DFT results

According to HSE, a Si dangling bond (backed by three C) with added H near the interface of SiO2 on 4H-SiC(11-20) (0.8 Å into the 4H-SiC from interface 1) (remark: one site in one model; one charge is only metastable; a lower structure may be missing; this method missed its lab check) has a transition level above valence band of 4H-SiC (+1/0) of -0.06 eV.